Within DFT-LDA, perovskite SrTiO3 ((110) film at -2% biaxial strain, space group Imma, pseudocubic axes a ≤ b, single domain at 0 K and fixed strain) (remark: the same calculation in r2SCAN+rVV10 missed its lab check; functionals disagree over twofold along one direction; functionals disagree on whether it's polar; omits the quantum motion that keeps real SrTiO3 non-polar) is found to have a lowest principal value of the static dielectric constant κ of 101, a median eigenvalue of the static permittivity tensor ε$_s$ of 420 and a largest principal static dielectric constant of 431.